Computed values

LaRhO3(100)/SnTe(110) heterointerface
functional: r2SCAN+rVV10 with HSE06 band edges
valence band offset ΔEv (positive if lower in SnTe): -1.44 eV
conduction band offset ΔEc (positive if lower in SnTe): 0.453 eV

Si(100) on MgO(100)
functional: r2SCAN+rVV10
work of separation W_sep: 0.656 J/m^2
shortest interatomic distance across the interface: 1.73 Å
dipole-induced potential shift at the interface: 2.03 eV

1L Bi2Se3 on a Bi(0001) electrode
functional: r2SCAN+rVV10
Wad (unrelaxed): 0.317 J/m^2
sheet-to-surface distance: 3.03 Å
WF of the contact: 4.33 eV
vacuum level (VL) shift due to the added sheet: 0.368 eV

F-43m CdS(110) on C2/m As2Te3(201)
functional: r2SCAN+rVV10
work of separation W_sep: 0.279 J/m^2
shortest interatomic distance across the interface: 2.99 Å
dipole-induced potential shift at the interface: 0.559 eV